{"formula": "K3Cr11S18", "sg": "C2/m, #12", "case": "T = 300 K", "xc": "DFT-r2SCAN", "median speed (heat carriers along the worst direction) [km/s]": 1.9, "median lifetime (heat carriers along the worst direction) [ps]": 17}
{"formula": "Cd4ZnTe5", "sg": "R3m", "case": "at 300 K", "xc": "r2SCAN+rVV10", "frequency below which heat is carried (50%) [cm-1]": 25, "frequency below which heat is carried (90%) [cm-1]": 60}
{"formula": "CuGaGeS4", "sg": "I-4", "case": "at 600 K", "xc": "DFT-r2SCAN", "lattice thermal conductivity (a) [W/(m K)]": 4.5, "lattice thermal conductivity (b) [W/(m K)]": 4.5, "lattice thermal conductivity (c) [W/(m K)]": 5.4}
{"formula": "GaAlS3", "sg": "Cc, #9", "case": "mobile electrons", "xc": "r2SCAN with spin–orbit coupling", "Seebeck coefficient at 900 K (doping 1e+18 per cm³) [μV/K]": -736, "Seebeck coefficient at 900 K (doping 1e+19 per cm³) [μV/K]": -539, "Seebeck coefficient at 900 K (doping 1e+20 per cm³) [μV/K]": -348, "Seebeck coefficient at 900 K (doping 1e+21 per cm³) [μV/K]": -175}